Computed values

r²SCAN run on SrPdAs (P6₃/mmc) (remark: doubtful) finished: electron-phonon mass enhancement parameter λ = 0.582
r²SCAN run on RhPt₃ (Pm3̄m) finished: electron-phonon mass enhancement parameter λ = 0.586, electron mean free path at 300 K = 4.498 nm
r²SCAN run on VMoIrRh (Pmmm) finished: electron-phonon mass enhancement parameter λ = 0.710, electron mean free path at 300 K = 5.452 nm
GGA-PBEsol run on TiAs (P6₃/mmc), +3% axial strain in the [112̄0] direction finished: electron-phonon mass enhancement parameter λ = 0.178, electron mean free path at 300 K = 7.145 nm
r²SCAN run on Li₂MgIn (Fm3̄m) finished: electron-phonon mass enhancement parameter λ = 0.380, electron mean free path at 300 K = 13.81 nm
GGA-PBEsol run on MoCu (Amm2) finished: electron-phonon mass enhancement parameter λ = 0.665, electron mean free path at 300 K = 2.446 nm
r²SCAN run on HfTaGa (Ima2) finished: electron-phonon mass enhancement parameter λ = 0.289, electron mean free path at 300 K = 8.229 nm
r²SCAN run on SrAl₂Y (Fm3̄m) (remark: doubtful: two programs disagree under PBEsol) finished: electron-phonon mass enhancement parameter λ = 0.428